Crystal	Space group	System	Theory	Remark	Result
OH adsorbed on amorphous Ta2O5 with 4.7 OH per nm²	-	coverage 0.79 per nm², reacted: OH2 (with H from the surface, unbound)	rev-vdW-DF2//r2SCAN+rVV10	not checked against measurements; one small patch, and a learned potential made the glass; the surface is metastable, as it has a lower form; other products may be lower	reactive adsorption energy from the gas (negative if exothermic) -1.52 eV
subsurface F_i in ScSi(010) (Sc termination)	-	b > a > c, F at 1.7 atoms nm⁻², most stable site, depth 2.15 to 4.3 Å	rev-vdW-DF2	-	largest displacement of a host atom 0.20 Å; strain energy of the host lattice 0.46 eV
HfO2 (polar orthorhombic, Pca2_1) co-doped with Al on 3.12% and Sc on 3.12% of cation sites, with charge-compensating vacancies on 1.56% of the O sublattice	-	relaxed lattice parameters and positions (zero stress), one Hf30AlScO63 SQS, no configurational averaging	DFT (LDA)	not checked against measurements	Hill bulk modulus 223 GPa; Hill shear modulus 110 GPa
amorphous Ga-Zn oxide (Ga:Zn = 1:1)	-	Zn atom (bonded to 4 O at 1.93 to 1.97 Å), defect-free, quenched sample 6	DFT (r2SCAN)	such values missed their lab check; a learned potential made the glass	quadrupole coupling C_Q of ⁶⁷Zn 26.3 MHz; field-gradient asymmetry η 0.18
monolayer of WSe2	-	one impact of a neutral 50 eV Ar atom, incident along the normal, aimed at a point 0.1 Å from the middle of the widest gap between the top atoms, on a line that passes 1.81 Å from Se at the top and 1.94 Å from Se at the top, slab at 0 K, depths below the host's highest atom, negative above it	r2SCAN molecular dynamics	one trajectory, not a mean	kinetic energy of the projectile (at 23 fs) 29.10 eV; kinetic energy of the projectile (at 28.7 fs) 25.55 eV; kinetic energy of the projectile (at 40.7 fs) 21.97 eV; kinetic energy of the projectile (at 61.7 fs) 17.36 eV; kinetic energy of the projectile (at 80.5 fs) 25.41 eV; kinetic energy of the projectile (at 92.2 fs) 25.54 eV
isolated He atom on free-standing pristine single-layer 1H-MoSe2	-	-	HSE06-D3(BJ) on r2SCAN+rVV10 geometries	r2SCAN+rVV10 missed its lab check on the few such cases measured; partly strain, at r2SCAN+rVV10's lattice constant	energy relative to the free gas (at the transition state for passing through) 4.57 eV; barrier to pass through the sheet from its physisorption well 4.60 eV; barrier from its well within the opening to the highest point of its way through 0.43 eV
polar Pca2₁ phase of HfO2 with 12.5 cat.% Ti	-	ε = 0% (biaxial), (111) film, Hf28Ti4O64 SQS supercell, uniform P reversal, oxygen moving across the cation planes via a Pbcm structure	DFT-PBEsol	not checked against measurements	switching barrier 136.7 meV per formula unit; energy of the reversed state relative to the start, with the dopants left in place -0.1 meV per formula unit; spontaneous polarization (half the charge switched along c) 69.1 μC/cm²
SiHI2 adsorbed on Si-terminated tetragonal WSi2(112) precovered with 8.0 Cl per nm²	-	1.24 nm² cell	rev-vdW-DF2	the surface itself rearranges; the layer rearranges into a lower form than its reference; the layer has a lower arrangement that the search missed; may include a further rebuilding of the surface	shortest bond from adsorbate Si to surface Si 2.43 Å; longest I-Si bond length within the adsorbate 2.48 Å; Si-H bond length within the adsorbate 1.49 Å
cubic diamond (C)	-	boron substitutional paired with a nitrogen substitutional, charge -1, spin 1/2, about Cs symmetry, nucleus: C with 3 C at 1.48 Å, with the most spin	hybrid DFT (HSE06)	-	isotropic ¹³C hyperfine coupling a 201 MHz; axial ¹³C hyperfine coupling b (A∥ = a + 2b) 62.0 MHz; net spin on the atom (in its Voronoi cell) 0.524 electrons; net s spin on the atom (in its PAW sphere) 0.038 electrons; net p spin on the atom (in its PAW sphere) 0.339 electrons
Si–Si bond oxidation by H2O2 in the presence of HCl in water (SiHF2-SiH3 cluster model of Si)	-	3 additional explicit water molecules, 1 M preassociated etchant, stepwise oxidation	DLPNO-CCSD(T)/CBS//B3LYP-D4 plus ωB97M-V/SMD solvation	this method missed its lab check	Gibbs energy barrier at 25 °C (largest rise from the reactants or any minimum reached first) 78.0 kJ/mol; log10 of the Eyring rate per bond in s⁻¹ (25 °C, 1 mol/L of preassociated etchant) -0.9
4H-SiC (space group P6₃mc) in which Tl replaces 2.78% of the C atoms (1.3×10²¹ cm⁻³)	-	neutral impurity under periodic boundary conditions, hexagonal-layer site surrounded by 4 Si, site-symmetry group 3m, cell held at the undoped r2SCAN lattice, without spin-orbit coupling	DFT (r2SCAN)	not checked against measurements; another form is close in energy, and other methods may prefer it	shift on doping of the lowest level into which the conduction band edge splits (minority spin) -1.468 eV; spectral weight of the lowest level into which the conduction band edge splits (minority spin) 7 %; shift on doping of the second-lowest level into which the conduction band edge splits (minority spin) -0.005 eV; spectral weight of the second-lowest level into which the conduction band edge splits (minority spin) 68 %; shift on doping of the third-lowest level into which the conduction band edge splits (minority spin) 0.160 eV; spectral weight of the third-lowest level into which the conduction band edge splits (minority spin) 17 %
a single Ir adatom on Mo(110), with half a layer of O in threefold hollows (2×1)	-	including any reaction with the surface	RPBE	the same calculation in r2SCAN+rVV10 missed its lab check; may include a change of the surface itself; it reacts with the surface, and a lower structure may well be missing	binding energy against the free atom (positive if bound) 5.49 eV
Ir(hfac)(CO)2/NH3/H2 thermal ALD process for Ir on Ir(111)	-	doses: 10 Pa for 2 s then 100 Pa for 10 s then 100 Pa for 10 s, with 5 s purges, hfac: hexafluoroacetylacetonate	a mean-field microkinetic model on rev-vdW-DF2 (worse than guessing on published processes)	this model missed its lab check; the model has no sink for the precursor's carbon, so any that stays limits growth; self-limited growth, with solid C favoured	net Ir growth per cycle (200 °C) 0.77 atoms/nm²
cubic La2O3	Ia-3	interstitial Ar	DD-RSH-CAM	-	distance from the Ar atom to its nearest neighbour, O (charge 0) 2.76 Å; distance from the Ar atom to its nearest neighbour, O (charge -1) 2.74 Å
corundum (Al2O3)	-	yttrium atom occupying an aluminum lattice site paired with interstitial oxygen, charge -1, spin 1/2, about C1 symmetry, nucleus: Al with 6 O at 1.84 to 2.04 Å, 1.9 Å from the atom with the most spin	r2SCAN on HSE06 geometries	this charge is never the stable one	quadrupole coupling eQVzz/h of ²⁷Al 5.00 MHz; net spin on the atom (in its Voronoi cell) -0.005 electrons
ZB GaAs	-	interstitial zinc atom, lowest-energy state along the hop path	hybrid DFT (HSE06)	a rival form or path lies close; the same calculation in r2SCAN missed its lab check	relaxation volume (charge 0) 18.5 Å³